First-principles data

When CuMn$_3$O$_4$ [C2/m, #12] is calculated with LDA+U, the turn angle per unit length of the magnetic spiral by the generalized Bloch theorem (GBT) is 471 ° per nm.

We ran LDA+U on MnVSiO$_4$ [Pnma, #62] and found that its turn angle per unit length of the magnetic spiral by the generalized Bloch theorem (GBT) is 57 ° per nm.

We ran DFT-LDA on Sc$_6$Mn$_3$Ni$_7$Ga$_2$ [C2/m, #12] and found that its turn angle per unit length of the magnetic spiral by the generalized Bloch theorem (GBT) is 0 ° per nm.

We ran DFT-LDA on Mn$_2$CoGe [I$\bar{4}$m2, #119] and found that its turn angle per unit length of the magnetic spiral by the generalized Bloch theorem (GBT) is 205 ° per nm.

When Ni2GeO4 [Fd-3m] is calculated with LDA+U, the turn angle per unit length of the magnetic spiral by the generalized Bloch theorem (GBT) is 367 ° per nm.